Task: estimate the r2SCAN result for orthorhombic F8PdSn in Imm2, orthorhombic.
Answer: F2 release energy 1.76 eV per molecule and weight fraction released as F2 in the first step 5.0 %

Task: estimate the r2SCAN result for tetragonal CuF7Sn in I4mm, tetragonal.
Answer: F2 release energy 1.28 eV per molecule and weight fraction released as F2 in the first step 6.0 %

Q: What does PBE give for tetragonal F7Li2Rh in P4_2/m, tetragonal (species: F2)?
A: The F2 release energy is 1.56 eV per molecule and the weight fraction released as F2 in the first step is 7.6 %.

Task: estimate the r2SCAN result for monoclinic AsF9Pb in C2/c, monoclinic.
Answer: F2 release energy 1.57 eV per molecule and weight fraction released as F2 in the first step 8.4 %

Task: estimate the r2SCAN result for triclinic BeF6Pd in P1, triclinic.
Answer: F2 release energy 1.76 eV per molecule and weight fraction released as F2 in the first step 8.3 %

Task: estimate the r²SCAN+rVV10 result for K2CrF6 in P63mc (remark: the crystal is unstable).
Answer: F2 release energy 4.33 eV per molecule

Task: estimate the r2SCAN result for tetragonal Ag2CaF8 in I422, tetragonal.
Answer: F2 release energy 1.68 eV per molecule and weight fraction released as F2 in the first step 9.3 %

Q: What does r2SCAN give for triclinic AgF5Zn in P-1, triclinic?
A: The F2 release energy is 1.38 eV per molecule and the weight fraction released as F2 in the first step is 3.5 %.

Q: What does r2SCAN give for tetragonal F4Pb in I4/mmm, tetragonal?
A: The F2 release energy is 2.09 eV per molecule and the weight fraction released as F2 in the first step is 6.7 %.

Q: What does r²SCAN+U give for rhombohedral F6FeFr in R-3, rhombohedral?
A: The F2 release energy is 1.15 eV per molecule and the weight fraction released as F2 in the first step is 9.7 %.

Task: estimate the r2SCAN result for orthorhombic Ag2CsF7 in Cmce, orthorhombic (remark: the crystal is unstable).
Answer: F2 release energy -2.44 eV per molecule

Task: estimate the r2SCAN result for Pd(BF4)F3 in P2/c.
Answer: F2 release energy 1.76 eV per molecule and weight fraction released as F2 in the first step 7.6 %